Task: estimate the r²SCAN result for a neutral N-site vacancy in Tm$_3$CdN [No. 221] (N-rich conditions).
Answer: formation energy 4.84 eV